r2SCAN predicts that AlN on a Ge7Sn substrate (remark: a learned potential made the glass; this method failed its lab check) has an insulator density of 2.978 g/cm³ and an insulator's optical permittivity of 4.407.